Calculations on L12 yttrium trialuminide (space group No. 221) with DFT-r2SCAN yield a bulk modulus of 82 GPa.